Computed values

Sr3Lu4O9 [R32, No. 155] | HISS+SOC | calculated E_g: 5.5 eV
Na3Hg2In3Te8 [P-4] | PBE0 | calculated E_g: 1.8 eV